Calculated properties

Calculations on lithium sodium carbonate (P1, #1) with r2SCAN yield a computed E<sub>gap</sub> of 5.4 eV.

Calculations on Rb<sub>2</sub>Se<sub>2</sub>O<sub>7</sub> (C2/c, #15) with r2SCAN yield a m<sub>e</sub>* at 2° from [101] of 0.61 m0, an effective electron mass in the b direction of 0.86 m0 and a m<sub>e</sub>* (25° from [001]) of 0.87 m0.

With r2SCAN+rVV10, we obtain for C<sub>24</sub>H<sub>16</sub>FeN<sub>10</sub>Se<sub>2</sub> (P-1, #2) an average Bader volume per Fe atom of 8.1 Å^3, an average Bader volume per C atom of 10.3 Å^3, an average Bader volume per N atom of 12.5 Å^3, an average Bader volume per H atom of 6.3 Å^3 and an average Bader volume per Se atom of 40.4 Å^3.

Calculations on PuPmNa<sub>2</sub>Te<sub>4</sub> (P2/m, #10) with r2SCAN+rVV10 (remark: 4f levels left out) yield an energy above the convex hull of 0.0 meV atom⁻¹, a crystal density of 6.05 g cm⁻³ and a total magnetic moment without the 4f contribution of 0.00 μB per formula unit.